Calculated properties

Q: What does r²SCAN+rVV10 and PBEsol+U give for As2 Fe1 O1 (space group Pmc2₁)?
A: The ε(0) is 12.1.